Ca4Sb2Se [P-6m2], (11-20) surface, 9.9 Å film / PBEsol / work function 2.26 eV
ZrV2CN2 [#156], (11-20)-oriented surface, slab thickness = 7.6 Å / PW91 / work function 3.11 eV
LiAg2Ge [#225], (110)-oriented surface, slab thickness = 9.1 Å / PBE / work function 4.20 eV
TiPtSe2Te2, Cl substituting for Te (next to 3 Ti) in a sheet, 1 in 8 / PBE (remark: doubtful) / work function 5.10 eV
ZrMoP [P-62m], (10-10) surface, 11.9 Å film / PBEsol / work function 3.78 eV
CoNiGe2 [#26], (010)-oriented surface, slab thickness = 5.9 Å / PBEsol / work function 4.42 eV
CoHf, thin film exposing the (110) face, film thickness ~9 Å / PBEsol / work function 3.98 eV
TaNbAl6 [C2/m], (010) surface, 5.7 Å film / PBE / work function 4.11 eV
TiNbGe2 [#65], (010)-oriented surface, slab thickness = 4.7 Å / r2SCAN / work function 3.76 eV
CoCuAl [#216], (110)-oriented surface, slab thickness = 5.8 Å / LDA / work function 4.89 eV
CoPd, (100) film, about 8 Å thick ({110} on the underlying cubic axes), with Ir for the outermost Pd / r2SCAN / work function 4.53 eV
TiPtSi [#62], (001)-oriented surface, slab thickness = 14.7 Å / PBEsol / work function 4.34 eV